Simulation summary

ZrTiO4 (I41/a) by PBEsol (remark: doubtful: the cell and its end members may not have kept one structure) → energy relative to the composition-weighted average of ZrO$_2$ and TiO$_2$ in their P42/nmc forms -54.20 meV/atom
TiIrSi$_2$ (Pmc2$_1$) by r2SCAN → a-axis lattice constant 3.835 angstrom, cell parameter along the b axis 4.639 angstrom, lattice constant c 6.360 angstrom
GeSi$_3$C (P1), point defect O$_{C}$ (next to 3 Ge and 1 Si), on 1 of 6 sublattice sites by GFN1-xTB (tight binding) → density of electronic states g(E) within roughly 0.4 eV on either side of the Fermi level 0.078 states/eV per atom
ordered W$_{0.5}$Mo$_{0.5}$N (P6$_3$/mmc), point defect Mo$_{W}^{×}$, 32-atom supercell, referenced to the pure elements by PBE → E$_f$ -0.60 eV